Simulation summary

Calculations on a Zn atom (bonded to 4 O; 3.96 Å from the defect) at an O vacancy holding one H (charge -1; as H on metal; the missing O was bonded to 3 In; nearest metals In at 1.9 Å, In at 1.9 Å, In at 2.0 Å, Zn at 2.9 Å and Ga at 3.5 Å) in amorphous InGaZnO₄ generated with a cooling rate of 3 K/ps with r²SCAN (remark: such values missed their lab check; a learned potential made the glass; metals trap two of the electrons, and in HSE06 such forms are almost never as stable as charge +1; includes a lasting rearrangement of the glass) yield a C_Q (e²qQ/h) of ⁶⁷Zn of 20.0 MHz and a quadrupolar asymmetry of 0.79.